{"compound": "am-InGaZnO4 with a surface OH concentration of 6.9 per nm²", "system": "surface Ga atom (bonded to 3 O, and to Cl of the adsorbate; 1.1 Å below the adsorbate-free surface's top heavy atom) beside reacted SiH2Cl2 (split into ClH2Si (on O) and Cl (on Ga)), coverage 0.86 × 10¹⁴ cm⁻²", "method": "PBEsol ΔSCF on r²SCAN+rVV10 geometries", "remark": "its lab check passed, but had no case like this; one small patch, and a learned potential made the glass; the surface is metastable, as it has a lower form; other products may be lower", "Ga 2p3/2 binding energy shift relative to the substrate peak [eV]": 0.69}
{"compound": "short-circuited W(110)/Hf0.5Zr0.5O2(001)/W(110) capacitor with a polar Pca2_1 film", "system": "8 cation planes thick, ordered alloy, bcc W strained to fit the film, abrupt single-domain model, polarization counted from cubic fluorite, with Nb in place of all the outermost cations and 1/2 O added for each outermost cation at its top interface", "method": "RPBE on r²SCAN+rVV10 geometries", "remark": "not checked against measurements; such voltages were far off in lab checks, mostly with the wrong sign", "built-in voltage V_bi (top minus bottom electron barrier, D = 0) [V]": -0.09}
{"compound": "amorphous SiO2 film surface with an areal OH density of 4.1/nm²", "system": "reaction O-H* + RuCp2 → O-Ru(C5H5)* + CpH (RuCp2 = bis(cyclopentadienyl)ruthenium) at a full inhibitor layer of trimethoxy(propyl)silane (bound by Si(nPr)(OMe)3 + H* → SiC5H13O2* + CH4O; 2.8 per nm²), surface cell area 1.45 nm², p = 10 Pa", "method": "transition-state theory on rev-vdW-DF2//r²SCAN+rVV10", "remark": "not checked against measurements; from a constrained structure, not a true saddle; one patch of a glass that a learned potential made; the slab has a lower form; with estimated vibrations", "log10 k_fwd (k_fwd in s⁻¹, adsorbed reactant) at 250 °C": -42.8}
{"compound": "B3-type AlN with cation-site occupancies of 12.5% Zn and 4.17% Mo", "system": "zero external stress, random alloy modelled by one Al40Zn6Mo2N48 SQS", "method": "LDA", "remark": "not checked against measurements", "relative energy (wurtzite phase = 0) [meV per formula unit]": 23.5}
{"compound": "MgO", "space_group": "Fm-3m", "system": "Co on the Mg site, neutral charge state, spin moment 3 μ_B, defect density 1×10²⁰ cm⁻³", "method": "HSE06 (partly with r²SCAN force constants) + T-matrix and Boltzmann transport", "remark": "the same calculation in r2SCAN missed its lab check; leaves out scattering by the defect's spin or reorientation", "κ_lat at 300 K with boundary scattering (L = 20 nm) [W/(m·K)]": 18.0, "κ_lat at 300 K with boundary scattering (L = 100 nm) [W/(m·K)]": 28.2, "κ_lat at 300 K with boundary scattering (L = 1000 nm) [W/(m·K)]": 37.5}
{"compound": "bare m-ZrO2(-111) surface", "system": "Si atom (in C3H9Si; bonded to 3 C, and to O of the surface) of reacted SiHMe3 (split into C3H9Si (on O) and H (on Zr)), coverage 0.75 × 10¹⁴ cm⁻²", "method": "HSE06 ΔSCF on r²SCAN+rVV10 geometries", "remark": "its lab check passed, but had no case like this; other products may be lower", "Si 2p3/2 BE (vs. E_vac of the adsorbate-free surface, one-point calibration to experiment) [eV]": 106.05}
{"compound": "non-crystalline In–Ga–Zn oxide with [In]:[Ga]:[Zn] = 2:1:2", "system": "O atom (bonded to 1 In, 1 Ga and 1 Zn; 3.20 Å from the defect) at an O vacancy holding one H (charge +1; as H on metal; the missing O was bonded to 2 Ga and 1 Zn; nearest metals Ga at 1.8 Å, Zn at 2.1 Å, Ga at 2.3 Å, Zn at 2.9 Å and In at 3.2 Å)", "method": "r2SCAN", "remark": "such values missed their lab check; a learned potential made the glass", "¹⁷O NMR quadrupolar coupling parameter C_Q [MHz]": 4.05, "quadrupole asymmetry parameter η": 0.81}
{"compound": "non-crystalline In–Ga–Zn oxide with [In]:[Ga]:[Zn] = 4:2:3", "system": "O atom (neighbours Zn at 1.95 Å (which has 4 O), Ga at 1.99 Å (5 O), In at 2.10 Å (5 O)), defect-free, melt-quenched sample 2", "method": "HSE06 ΔSCF on r²SCAN geometries", "remark": "not checked against measurements; a learned potential made the glass", "ΔBE(O 1s) relative to the O mean in the defect-free film [eV]": 0.13}
{"compound": "Ru(0001) clean surface", "system": "reaction SiMe3(NMe2) → SiMe3* + NMe2* (dissociative adsorption), 1.01 nm² supercell", "method": "r²SCAN+rVV10", "remark": "not checked against measurements", "ΔE_ads before reaction (negative if bound) [eV]": -1.45, "product energy referenced to the separated reactants [eV]": -2.01}
{"compound": "CH3CHC adsorbed on Si-terminated IrSi(011) (axes b < a < c)", "method": "RPBE//rev-vdW-DF2", "remark": "the same calculation in rev-vdW-DF2 missed its lab check", "energy of formation from CH4(g) and H2(g) [eV]": 3.79}
{"compound": "the gas-phase protolysis ScCl3 + HCOOH → Sc(HCOO)Cl2 + HCl", "method": "r²SCAN-D4//ωB97X-D3(BJ)", "remark": "the same calculation in ωB97M-V missed its lab check on transition metals' reaction enthalpies", "reaction enthalpy ΔH_r (298 K) [kJ/mol]": -57.6}
{"compound": "zinc-blende SiGe", "space_group": "F-43m", "system": "Cu on Si's site, an ordered alloy, charge 0, spin 1/2, about Cs symmetry, nucleus: Si with 4 Ge at 2.40 Å, 6.07 Å from the atom with the most spin", "method": "PBEsol on HSE06 geometries", "remark": "not the lowest state that a search found; not HSE06's ground state; probably depends on the cell's size; a mean over unlike nuclei or directions; sensitive to the k-mesh; the isotropic part lacks core polarization", "²⁹Si Fermi contact term [MHz]": -5.92, "b(²⁹Si) (A∥ = a + 2b) [MHz]": -1.86}
{"compound": "Hf0.5Zr0.5O2 in the tetragonal P42/nmc structure with La replacing 6.25% of the cations, charge-balanced by vacancies on 1.56% of the O sites", "system": "epitaxial constraint: polar phase (111), biaxial strain +2%, orientation of lowest energy for this phase, 1 SQS, Hf15Zr15La2O63", "method": "r²SCAN+rVV10", "remark": "the tetragonal cell is distorted, and is tetragonal only on average", "average effective coordination number of La": 7.1, "mean bond distance of La to its bonded neighbours [angstrom]": 2.419, "average effective coordination number of Hf": 6.4, "mean bond distance of Hf to its bonded neighbours [angstrom]": 2.129, "average effective coordination number of Zr": 6.3, "mean bond distance of Zr to its bonded neighbours [angstrom]": 2.141}
{"compound": "bare TiN(100)", "system": "reaction Hacac → acac* + H* (by O-H scission, with the H going to the surface's N; Hacac = acetylacetone (enol)), 1.16 nm² cell", "method": "rev-vdW-DF2//r²SCAN+rVV10", "remark": "not checked against measurements", "reaction energy before product desorption, relative to the separated reactants [eV]": -1.25}
{"compound": "Cu(1 3 2) slab", "space_group": "Fm-3m", "system": "stepped surface with (111) terraces, unreconstructed", "method": "r²SCAN+rVV10 on rescaled PBEsol geometries", "remark": "not checked against measurements", "work function [eV]": 4.50, "observed": "Cu (Fm-3m): work function = 4.47 eV"}
{"compound": "fcc Ir(100) surface with one H adatom per surface cell", "system": "in-plane cell area 118 Å²", "method": "PBEsol+SOC + Boltzmann transport", "remark": "the same calculation in r2SCAN missed its lab check", "fraction of drift momentum lost in surface scattering, 1 - p (0 if specular)": 0.325, "Δρ·d per surface, thick-film limit [μΩ cm nm]": 2.50, "defect cross-section for diffuse scattering [Å²]": 6.7, "increase in ρt over the clean surface, normalized to 1 defect per nm² [μΩ cm nm]": 0.51}